At the HSE06 level, a neutral P vacancy in FrNa2Cu3P2 (space group R-3m) (32-atom cell, from the pure elements) (remark: doubtful: it includes the strain energy of another functional's geometry) shows a formation energy E_f of 3.23 eV.
At the r2SCAN+SOC level, a neutral N interstitial in NbMoN2 (space group Pmma) (32-atom cell, from the pure elements) shows a formation energy E_f of 2.56 eV.
According to r2SCAN+D3(BJ)+SOC, a neutral C monovacancy (next to 5 Ta and 1 Zr) in Ta3ZrC4 (space group I4/mmm, #139) (40-atom cell, from the pure elements) (remark: doubtful: it includes the strain energy of another functional's geometry) has a formation energy E_f of 0.79 eV.
At the r2SCAN+D3(BJ) level, a neutral Ga-on-Pd antisite defect in Ga2PdPtCa (space group P4/nmm, #129) (30-atom cell, from the pure elements) shows a formation energy E_f of 1.02 eV.
According to HSE06, a neutral Pt monovacancy in GaPtMg2O6 (space group R3, #146) (40-atom cell, from the pure elements) (remark: doubtful: it includes the strain energy of another functional's geometry) has a formation energy E_f of 8.63 eV.
According to MS-B86bl, a neutral In-on-Ir antisite (9-fold site) in Ir5In2Sn5 (space group I4mm) (36-atom cell, from the pure elements) (remark: doubtful: it includes the strain energy of another functional's geometry) has a formation energy E_f of 2.10 eV.
According to PET-OMAD-S (machine-learned potential), a neutral La monovacancy in RhRuLaAs2 (space group I-4m2, #119) (25-atom cell, from the pure elements) (remark: doubtful: it relaxed to a cell whose proportions differ from the given one's by over 8%) has a formation energy E_f of 3.25 eV.
At the rVV10 level, a neutral S-on-Se antisite defect (site 8 of 9) in Sn3Ti2SSe9 (space group P1, #1) (30-atom cell, from the pure elements) shows a formation energy E_f of -0.44 eV.
At the PBEsol level, a neutral Ti monovacancy (14-fold site) in Al2NiTi6 (space group P-62m, #189) (27-atom cell, from the pure elements) shows a formation energy E_f of 2.89 eV.
At the TPSS level, a neutral F vacancy in SrSnF6 (space group P312) (24-atom cell, from the pure elements) (remark: doubtful: it includes the strain energy of another functional's geometry) shows a formation energy E_f of 4.73 eV.
At the PBEsol level, a neutral Fe vacancy in UFe3B2 (space group P6/mmm) (36-atom cell, from the pure elements) shows a formation energy E_f of 2.35 eV.
According to r2SCAN+SOC, a neutral Pd-on-Ag antisite in PdAg2GaF6 (space group P-1) (30-atom cell, from the pure elements) (remark: doubtful: it includes the strain energy of another functional's geometry) has a formation energy E_f of 1.20 eV.